DFT results

| compound | system | method | remark | maximum energy along the proposed path relative to the separately adsorbed products [eV] | peak energy of the proposed reaction pathway with respect to the gaseous reactant [eV] |
|---|---|---|---|---|---|
| the reaction H2O2* → 2 OH* on Mo(110) precovered with 2.9 (CH3)3CN per nm² | 1.75 nm² cell | RPBE//rev-vdW-DF2 | no saddle, as the path falls straight to the products; a reactant or product has no intact minimum | 4.92 | 0.12 |
| reaction H2* → 2 H* on Ru(10-15) precovered with 1.8 dmbd per nm² | 1.69 nm² cell, dmbd: 2,3-dimethylbutadiene | RPBE//rev-vdW-DF2 | no saddle was found on the path | 0.69 | -0.33 |